- CsRbInBr5 in Pmmm: SCAN (remark: doubtful: it includes the strain energy of another functional's geometry) enthalpy of mixing ΔH_mix from the P4/mmm end members Cs2InBr5 and Rb2InBr5 0.145 meV atom⁻¹